First-principles data

PBEsol on HSE06 geometries predicts that F on O's site next to W on Hf's site in HfZrO4 (Pc) (polar orthorhombic phase, Hf and Zr in alternate (001) planes, charge -1, spin 1, on the O site with 2 Hf and 1 Zr at a mean 2.11 Å, about C1 symmetry, nucleus: Zr with 7 O at 2.07 to 2.34 Å and 1 W at 2.81 Å, 2.81 Å from the atom with the most spin) has an integrated spin magnetization in the atom's Voronoi volume of -0.041 electrons.
DD-PBE0 on HSE06 geometries predicts that Tc incorporated on the Hf sublattice in monoclinic HfO2 (charge +1, spin 1, about C1 symmetry, nucleus: Tc with 7 O at 1.93 to 2.15 Å, part of the defect and with the most spin) has an integrated spin magnetization in the atom's Voronoi volume of 1.596 electrons.
r2SCAN on HSE06 geometries gives an Au-on-Si substitution (Au(Si)) in 3C-SiC (No. 216) (3C polytype, charge -1, spin 1, about C3v symmetry, nucleus: C with 4 Si at 1.87 to 1.90 Å, 4.78 Å from the atom with the most spin, mean of 6 alike) (remark: the ground state is unsure) an integrated spin magnetization in the atom's Voronoi volume of 0.034 electrons.
r2SCAN on HSE06 geometries gives the As–O complex (As(Ga)–O(As)) in GaAs (charge 0, spin 1/2, about C3v symmetry, nucleus: As with 4 Ga at 2.45 to 2.48 Å, 8.31 Å from the atom with the most spin, mean of 6 alike) (remark: this charge is never the stable one; the cell is far too small for this state) an integrated spin magnetization in the atom's Voronoi volume of 0.010 electrons.
PBEsol on HSE06 geometries gives Ag on Si's site next to interstitial H in diamond cubic Si (Fd-3m) (charge 0, spin 1, about C3v symmetry, nucleus: Si with 1 H at 1.49 Å and 3 Si at 2.33 Å, 4.29 Å from the atom with the most spin) (remark: not fully relaxed) an integrated spin magnetization in the atom's Voronoi volume of 0.010 electrons.
PBEsol on HSE06 geometries predicts that a Sc-on-La substitution (Sc(La)) in A-La2O3 (charge -1, spin 1/2, about Cs symmetry, nucleus: La with 7 O at 2.36 to 2.84 Å, 5.34 Å from the atom with the most spin) (remark: the cell is far too small for this state) has an integrated spin magnetization in the atom's Voronoi volume of 0.062 electrons.
PBEsol on HSE06 geometries gives the Cl–Sr complex (Cl(O)–Sr(Zr)) in monoclinic ZrO2 (No. 14) (charge -2, spin 1/2, on the O site with 3 Zr at a mean 2.09 Å, about C1 symmetry, nucleus: Zr with 7 O at 2.05 to 2.27 Å, 5.57 Å from the atom with the most spin) an integrated spin magnetization in the atom's Voronoi volume of 0.007 electrons.
DD-PBE0 on HSE06 geometries predicts that the Cl–Y complex (Cl(O)–Y(Al)) in α-Al2O3 (No. 167) (charge +2, spin 1/2, about C1 symmetry, nucleus: Cl with 3 Al at 2.15 to 2.25 Å and 1 Y at 2.55 Å, part of the defect, 6.12 Å from the atom with the most spin) has an integrated spin magnetization in the atom's Voronoi volume of 0.002 electrons.
r2SCAN on HSE06 geometries predicts that B on Si's site next to P on Si's site in HfSiO4 (I41/amd) (charge +1, spin 1/2, about Cs symmetry, nucleus: Si with 4 O at 1.62 to 1.63 Å, 3.22 Å from the atom with the most spin) has an integrated spin magnetization in the atom's Voronoi volume of -0.001 electrons.
HSE06 hybrid DFT predicts that a substitutional Au dopant (Au(Ge)) in Ge (at the measured lattice, charge 0, spin 1/2, about Cs symmetry, nucleus: Ge with 3 Ge at 2.43 to 2.48 Å and 1 Au at 2.48 Å, with the most spin, mean of 2 alike) (remark: sensitive to the k-mesh) has an integrated spin magnetization in the atom's Voronoi volume of 0.158 electrons, a s-projected spin magnetization within the atom's PAW sphere of 0.013 electrons, a p-orbital spin population in the atom's PAW sphere of 0.082 electrons and a d-orbital spin population in the atom's PAW sphere of 0.001 electrons.
PBEsol on HSE06 geometries predicts that the O–Sc complex (O(N)–Sc(Al)) in AlN (charge 0, spin 1/2, about C1 symmetry, nucleus: Sc with 3 N at 2.02 to 2.13 Å and 1 O at 2.14 Å, part of the defect and with the most spin) has an integrated spin magnetization in the atom's Voronoi volume of 0.323 electrons.
PBEsol on HSE06 geometries predicts that vanadium (V, which isn't a vacancy) on Si's site in zinc-blende SiGe (F-43m) (an ordered alloy, charge -1, spin 1, about Td symmetry, nucleus: V with 4 Ge at 2.47 Å, part of the defect and with the most spin) has an integrated spin magnetization in the atom's Voronoi volume of 2.016 electrons.
HSE06 hybrid DFT gives a vanadium-on-Ga substitution in monoclinic Ga2O3 (charge +1, spin 1/2, on the Ga site with 6 O at a mean 2.00 Å, about Cs symmetry, nucleus: V with 6 O at 1.87 to 2.07 Å, part of the defect and with the most spin) an integrated spin magnetization in the atom's Voronoi volume of 0.988 electrons, a s-projected spin magnetization within the atom's PAW sphere of 0.007 electrons, a p-orbital spin population in the atom's PAW sphere of 0.009 electrons and a d-orbital spin population in the atom's PAW sphere of 0.972 electrons.